First-principles data

Si(001) 2×1 surface without co-adsorbates, reaction PH* → P* + H* (decomposition of an adsorbed fragment; the group's H moves to a surface Si atom that is two bonds from its site) bridging the two atoms of one dimer (Si and Si), lateral cell area of 2.36 nm² / transition-state theory on HSE06-D3(BJ)//r²SCAN+rVV10 (remark: r2SCAN+rVV10 missed its lab check on barriers; the path was followed in a higher electronic state) / log10 of the rate constant of crossing the barrier in s⁻¹ (400 °C): 5.2 / log10 of the rate constant of crossing the barrier in s⁻¹ (600 °C): 6.9 / log10 of the rate constant of crossing the barrier in s⁻¹ (800 °C): 8.1 / log10 of the rate constant of crossing the barrier in s⁻¹ (1000 °C): 8.8
SiO2(0001) (α-quartz, 9.7 geminal SiOH/nm²), etch step (*O)2Si(OH)2 + H2O(g) + H2O(g) → (*O)Si(OH)3 + *OH + H2O(g) (H2O breaking the Si-O back bond, with a second H2O as the proton's relay), 1.44 nm² slab model / transition-state theory on RPBE//r²SCAN+rVV10 (remark: r2SCAN+rVV10 missed its lab check on barriers) / log10 of the rate constant of crossing the barrier in s⁻¹ (from the adsorbed state, 25 °C): -29.1 / log10 of the rate constant of crossing the barrier in s⁻¹ (from the adsorbed state, 250 °C): -11.6
H/Ge(001)-(2×1), reaction Si (second layer) + Ge (top layer) → Si (top layer) + Ge (second layer) (direct exchange between the top two layers; the two bonded atoms swap places directly, with no adatom or vacancy to help), lateral cell area of 2.56 nm² / transition-state theory on HSE06-D3(BJ)//r²SCAN+rVV10 with a ωB97M-V cluster correction (remark: not checked against measurements) / log10 of the rate constant of crossing the barrier in s⁻¹ (300 °C): -14.2 / log10 of the rate constant of crossing the barrier in s⁻¹ (400 °C): -10.0 / log10 of the rate constant of crossing the barrier in s⁻¹ (500 °C): -6.9